Q: What does r²SCAN give for WRhPt4 (Pmmm)?
A: The absorptive part of the interband relative permittivity at 3 eV is 20 and the absorptive part of the interband relative permittivity at 5 eV is 6.9.

Task: estimate the r2SCAN+rVV10 result for Ag2SnTe3 (silver tin telluride) (Imm2, no. 44).
Answer: absorptive part of the interband relative permittivity at 3 eV 8.6 and absorptive part of the interband relative permittivity at 5 eV 8.9

Q: What does r²SCAN give for Ta2MoSi2 (tantalum molybdenum silicide) (P4/mbm, no. 127)?
A: The absorptive part of the interband relative permittivity at 3 eV is 18 and the absorptive part of the interband relative permittivity at 5 eV is 9.9.

Q: What does r²SCAN give for Ba2Pd4GeAs3 (P-4m2, no. 115)?
A: The absorptive part of the interband relative permittivity at 3 eV is 5.2 and the absorptive part of the interband relative permittivity at 5 eV is 7.0.

Q: What does r²SCAN give for the Ti-Ni-Ga compound Ti2Ni2Ga (P4/mbm, no. 127)?
A: The absorptive part of the interband relative permittivity at 3 eV is 17 and the absorptive part of the interband relative permittivity at 5 eV is 9.6.

Q: What does r²SCAN give for the Zr-Rh-Ag compound Zr4RhAg (P4/mmm, no. 123)?
A: The absorptive part of the interband relative permittivity at 3 eV is 14 and the absorptive part of the interband relative permittivity at 5 eV is 8.7.

Q: What does r²SCAN give for the Au-Zn compound Au5Zn3 (Immm, no. 71)?
A: The absorptive part of the interband relative permittivity at 3 eV is 6.6 and the absorptive part of the interband relative permittivity at 5 eV is 4.3.

Task: estimate the r²SCAN result for the Mg-Ni-Pd compound Mg3Ni2Pd (P4/mmm, no. 123).
Answer: absorptive part of the interband relative permittivity at 0.5 eV 58, absorptive part of the interband relative permittivity at 0.75 eV 31, absorptive part of the interband relative permittivity at 1 eV 23, absorptive part of the interband relative permittivity at 1.25 eV 19, absorptive part of the interband relative permittivity at 1.5 eV 15 and absorptive part of the interband relative permittivity at 2 eV 10

Task: estimate the r2SCAN+rVV10 result for Y3Te2S (C2/m, no. 12).
Answer: absorptive part of the interband relative permittivity at 0.5 eV 43, absorptive part of the interband relative permittivity at 0.75 eV 26, absorptive part of the interband relative permittivity at 1 eV 20, absorptive part of the interband relative permittivity at 1.25 eV 14, absorptive part of the interband relative permittivity at 1.5 eV 17 and absorptive part of the interband relative permittivity at 2 eV 7.8

Task: estimate the r²SCAN result for Ba2ZnAl4Ge3 (P-4m2).
Answer: absorptive part of the interband relative permittivity at 3 eV 19 and absorptive part of the interband relative permittivity at 5 eV 6.1

Task: estimate the r²SCAN result for the Y-Mg-Pd compound Y3MgPd3 (Cmcm, no. 63).
Answer: absorptive part of the interband relative permittivity at 0.5 eV 87, absorptive part of the interband relative permittivity at 0.75 eV 57, absorptive part of the interband relative permittivity at 1 eV 40, absorptive part of the interband relative permittivity at 1.25 eV 28, absorptive part of the interband relative permittivity at 1.5 eV 20 and absorptive part of the interband relative permittivity at 2 eV 12

Task: estimate the r²SCAN result for Dy2Ru3Ge5 (Ibam).
Answer: absorptive part of the interband relative permittivity at 0.5 eV 27, absorptive part of the interband relative permittivity at 0.75 eV 33, absorptive part of the interband relative permittivity at 1 eV 26, absorptive part of the interband relative permittivity at 1.25 eV 19, absorptive part of the interband relative permittivity at 1.5 eV 19 and absorptive part of the interband relative permittivity at 2 eV 15

Task: estimate the r²SCAN result for Ba2CuZn3Ga4 (P-4m2).
Answer: absorptive part of the interband relative permittivity at 0.5 eV 46, absorptive part of the interband relative permittivity at 0.75 eV 27, absorptive part of the interband relative permittivity at 1 eV 21, absorptive part of the interband relative permittivity at 1.25 eV 29, absorptive part of the interband relative permittivity at 1.5 eV 25 and absorptive part of the interband relative permittivity at 2 eV 14

Task: estimate the r²SCAN result for Mo3CrGa2C2 (molybdenum chromium gallium carbide) (P3m1, no. 156).
Answer: absorptive part of the interband relative permittivity at 0.5 eV 38, absorptive part of the interband relative permittivity at 0.75 eV 34, absorptive part of the interband relative permittivity at 1 eV 34, absorptive part of the interband relative permittivity at 1.25 eV 32, absorptive part of the interband relative permittivity at 1.5 eV 28 and absorptive part of the interband relative permittivity at 2 eV 17

Q: What does r²SCAN give for the Ca-Ga-Sn compound Ca3Ga2Sn2 (C2/m, no. 12)?
A: The absorptive part of the interband relative permittivity at 0.5 eV is 14, the absorptive part of the interband relative permittivity at 0.75 eV is 14, the absorptive part of the interband relative permittivity at 1 eV is 12, the absorptive part of the interband relative permittivity at 1.25 eV is 12, the absorptive part of the interband relative permittivity at 1.5 eV is 16 and the absorptive part of the interband relative permittivity at 2 eV is 16.

Q: What does r²SCAN give for LaNi2Ge2 (lanthanum nickel germanide) (I4/mmm, no. 139)?
A: The absorptive part of the interband relative permittivity at 3 eV is 9.2 and the absorptive part of the interband relative permittivity at 5 eV is 11.

Q: What does r²SCAN give for TaNb2Mo2 (Cmcm)?
A: The absorptive part of the interband relative permittivity at 0.5 eV is 81, the absorptive part of the interband relative permittivity at 0.75 eV is 40, the absorptive part of the interband relative permittivity at 1 eV is 24, the absorptive part of the interband relative permittivity at 1.25 eV is 22, the absorptive part of the interband relative permittivity at 1.5 eV is 26 and the absorptive part of the interband relative permittivity at 2 eV is 23.

Q: What does r²SCAN give for the La-Ni-Pt compound La3NiPt3 (Imm2, no. 44)?
A: The absorptive part of the interband relative permittivity at 0.5 eV is 53, the absorptive part of the interband relative permittivity at 0.75 eV is 40, the absorptive part of the interband relative permittivity at 1 eV is 22, the absorptive part of the interband relative permittivity at 1.25 eV is 18, the absorptive part of the interband relative permittivity at 1.5 eV is 20 and the absorptive part of the interband relative permittivity at 2 eV is 17.

Q: What does r²SCAN give for La2Ni4GeP3 (P-4m2, no. 115)?
A: The absorptive part of the interband relative permittivity at 3 eV is 12 and the absorptive part of the interband relative permittivity at 5 eV is 9.6.

Task: estimate the r²SCAN result for Y3Ag4Ge4 (yttrium silver germanide) (Immm, no. 71).
Answer: absorptive part of the interband relative permittivity at 0.5 eV 36, absorptive part of the interband relative permittivity at 0.75 eV 20, absorptive part of the interband relative permittivity at 1 eV 14, absorptive part of the interband relative permittivity at 1.25 eV 15, absorptive part of the interband relative permittivity at 1.5 eV 16 and absorptive part of the interband relative permittivity at 2 eV 18

Q: What does r²SCAN give for K3Zn4F12 (potassium zinc fluoride) (Im-3m, no. 229)?
A: The absorptive part of the interband relative permittivity at 0.5 eV is 0.89, the absorptive part of the interband relative permittivity at 0.75 eV is 0.21, the absorptive part of the interband relative permittivity at 1 eV is 0.08, the absorptive part of the interband relative permittivity at 1.25 eV is 0.34, the absorptive part of the interband relative permittivity at 1.5 eV is 0.21 and the absorptive part of the interband relative permittivity at 2 eV is 0.34.

Q: What does r²SCAN give for the Pd-Pt-Al compound Pd5PtAl6 (Immm, no. 71)?
A: The absorptive part of the interband relative permittivity at 0.5 eV is 27, the absorptive part of the interband relative permittivity at 0.75 eV is 7.3, the absorptive part of the interband relative permittivity at 1 eV is 3.6, the absorptive part of the interband relative permittivity at 1.25 eV is 2.0, the absorptive part of the interband relative permittivity at 1.5 eV is 1.2 and the absorptive part of the interband relative permittivity at 2 eV is 1.1.

Task: estimate the r²SCAN result for the Hf-Ru-Ir compound Hf2RuIr (Cmcm, no. 63).
Answer: absorptive part of the interband relative permittivity at 0.5 eV 44, absorptive part of the interband relative permittivity at 0.75 eV 49, absorptive part of the interband relative permittivity at 1 eV 31, absorptive part of the interband relative permittivity at 1.25 eV 22, absorptive part of the interband relative permittivity at 1.5 eV 21 and absorptive part of the interband relative permittivity at 2 eV 20

Q: What does r²SCAN give for ZrCu3Al2 (P6/mmm)?
A: The absorptive part of the interband relative permittivity at 0.5 eV is 69, the absorptive part of the interband relative permittivity at 0.75 eV is 47, the absorptive part of the interband relative permittivity at 1 eV is 35, the absorptive part of the interband relative permittivity at 1.25 eV is 25, the absorptive part of the interband relative permittivity at 1.5 eV is 18 and the absorptive part of the interband relative permittivity at 2 eV is 13.